First-principles data

formula & space group & method & result \\
\hline
Ba2BiAs & #63 & r2SCAN+rVV10 & K0 32 GPa \\
Y5Rh2Cu & #140 & r2SCAN & plasma frequency ωp 2.15 eV; RMS Fermi velocity 2.69 ×10⁵ m/s; interconnect figure of merit ρλ 30.3 ×10⁻¹⁶ Ω m²; ħω_p,min 2.05 eV; maximum plasma energy ħω_p 2.20 eV; ρ × λ (best axis) 29.4 ×10⁻¹⁶ Ω m² \\
K2AgMnBr5 & #36 & r2SCAN+U+rVV10 & cell volume per atom 29.0 Å^3/atom \\
Li2PdO3 & #12 & r2SCAN shifted to the HSE06 gap & refractive index along c* at a wavelength of 589 nm 2.46; real part of the refractive index for E ∥ b at 589 nm 2.63; a-axis refractive index at 589 nm 2.65 \\
K3ScPu2S6 & #12 & r2SCAN+rVV10 & calculated Eg^dir 0.89 eV; calculated SOC-corrected band gap 0.72 eV \\
Fe2Ir3Zn & #123 & r2SCAN & unscreened Drude plasma energy 5.16 eV; minimum unscreened plasma energy over polarizations 4.32 eV; first (lowest) plasmon energy 20.88 eV; solar absorptance αs (opaque) 43 %; visible light transmission (VLT) through a 10 nm film 14 %; width of the hyperbolic frequency range 0.00 eV \\
CuMgInF6 & #102 & r2SCAN & electronic DOS at the Fermi energy 0.10 per eV per atom \\
CaPu3Br8 & #166 & r2SCAN+rVV10 & nearest-neighbour Ca–Br distance 2.90 Å; nearest-neighbour Pu–Br distance 2.98 Å \\
Y5Sc4Rh4 & #87 & r2SCAN & reflectance at 450 nm 50 %; reflectance at 550 nm 45 %; reflectance at 633 nm 50 %; reflectance at 650 nm 51 % \\
Cu2Mn3O8 & #12 & r2SCAN+U & copper site moment -0.69 μ_B \\
Pd3V2S8 & #164 & r2SCAN+rVV10 shifted to the HSE06 gap & calculated blueshift of the absorption onset from the bandgap 0.53 eV; direct absorption edge (α = 10 μm⁻¹) 2.33 eV; direct absorption coefficient at 589 nm 0.00 per μm; ideal solar cell efficiency η (thickness L = 0.5 μm, direct absorption) 12.5 % \\
MnGeO & #31 & r2SCAN & 3d orbital population per Mn atom (occupied states) 5.3; DOS-weighted average of E − EF over occupied Mn 3d states -3.04 eV; 4s orbital population per Ge atom (occupied states) 1.5; DOS-weighted average of E − EF over occupied Ge 4s states -7.86 eV; 4p orbital population per Ge atom (occupied states) 2.4; DOS-weighted average of E − EF over occupied Ge 4p states -3.47 eV \\
CsPbYI6 & #149 & r2SCAN+rVV10 & cell volume per atom 50.0 Å^3/atom \\
CoPd3As2 & #72 & r2SCAN & average QTAIM atomic volume of Co 10.4 Å³; average QTAIM atomic volume of Pd 16.4 Å³; average QTAIM atomic volume of As 15.3 Å³ \\
RbCuPaTe3 & #63 & r2SCAN+rVV10 & electron mass parallel to the a-axis 3.9 m₀; electron effective mass me* along the b direction 9.7 m₀; electron m* (∥ c) 10 m₀ \\
CH6CaCl3N3 & #62 & r2SCAN+rVV10 & average QTAIM atomic volume of Ca 13.0 Å³; average QTAIM atomic volume of C 4.5 Å³; average QTAIM atomic volume of N 18.2 Å³; average QTAIM atomic volume of H 3.2 Å³; average QTAIM atomic volume of Cl 35.2 Å³ \\
K2PrErS4 & #10 & r2SCAN+rVV10 & cell volume per atom 26.4 Å^3/atom \\
iron monostannide & #12 & r2SCAN & single-crystal elastic constant C11 141 GPa; single-crystal elastic constant C12 54.5 GPa; single-crystal elastic constant C13 58.8 GPa; single-crystal elastic constant C22 151 GPa; single-crystal elastic constant C23 39.4 GPa; single-crystal elastic constant C33 187 GPa \\
C13H13F2IN2 & P-1 & r2SCAN+rVV10 & cell volume per atom 10.1 Å^3/atom \\
PbCrPaO6 & #149 & r2SCAN & E above hull 175 meV atom⁻¹; cohesive energy 5.74 eV per atom; crystal density 8.38 g/cc; formation energy per atom including spin-orbit coupling -2.425 eV per atom \\
KLiSeCl6 & P312 & HSE06 & calculated band-gap energy 3.83 eV \\
potassium pentadecaphosphide & #2 & r2SCAN with spin–orbit coupling & valence-band spin splitting 0.00 meV; VB spin-splitting coefficient α 0.00 eV Å; spin-orbit-induced spin splitting in the conduction band 0.00 meV; CB spin-splitting coefficient α 0.00 eV Å \\
ordered YMg0.5Zn0.5 & #123 & r2SCAN & nearest-neighbour Y–Zn distance 3.08 Å; nearest-neighbour Y–Mg distance 3.33 Å \\
CeY2In3Te6 & C2/m & r2SCAN+rVV10 & E above hull 33 meV atom⁻¹; cohesive energy 4.14 eV per atom; crystal density 5.79 g/cc \\
Pd4Sb & #87 & r2SCAN & nearest-neighbour Pd–Sb distance 2.72 Å \\
FrPbSn & #129 & r2SCAN & 6s orbital population per Pb atom (occupied states) 1.7; DOS-weighted average of E − EF over occupied Pb 6s states -8.48 eV; 6p orbital population per Pb atom (occupied states) 2.4; DOS-weighted average of E − EF over occupied Pb 6p states -2.73 eV; 5s orbital population per Sn atom (occupied states) 1.6; DOS-weighted average of E − EF over occupied Sn 5s states -6.78 eV \\
Cu3Cr4(PO4)6 & P-1 & r2SCAN+U & single-crystal elastic constant C11 362 GPa; single-crystal elastic constant C12 80.7 GPa; single-crystal elastic constant C13 73.5 GPa; single-crystal elastic constant C22 230 GPa; single-crystal elastic constant C23 115 GPa; single-crystal elastic constant C33 208 GPa \\
RaGa2SiS6 & #1 & r2SCAN & average Ra Bader charge 1.62 e; average Ga Bader charge 1.31 e; average Si Bader charge 2.69 e; average S Bader charge -1.15 e \\
Ru2As3 & #12 & r2SCAN & CIELAB lightness 74; CIELAB a* 2; CIE b* 2; chroma in the CIE L*a*b* colour space 3 \\
BaGa2PaBr8 & #10 & r2SCAN+rVV10 & ΔE to next VB (same spin) 1.01 eV; splitting between the highest spin-up and highest spin-down valence states 0.99 eV \\
pyrochlore Lu2Ru2O7 & - & r2SCAN shifted to the HSE06 gap & refractive index n (λ → ∞) 2.58; ε∞ 6.67; 589 nm refractive index 2.89; direct absorption edge (α = 1 μm⁻¹) 1.86 eV; calculated blueshift of the absorption onset from the bandgap 0.30 eV; direct absorption edge (α = 10 μm⁻¹) 2.06 eV \\
FrVBr3 & P63/mmc & r2SCAN+U+rVV10 & absolute local spin moment on V including SOC 2.55 μ_B \\